Formula  Case  Functional  Remark  Effective correlation energy U (negative for negative-U behavior), charge state 0 [eV]
C vacancy near the SiO$_{2}$/4H-SiC(1$\bar{1}$00) interface  4-fold Si-coordinated site in 4H-SiC, 2.0 Å away from interface 1  HISS  one site in one model; the defect moves or rebonds away from this site; the same calculation in HSE06 missed its lab check  0.77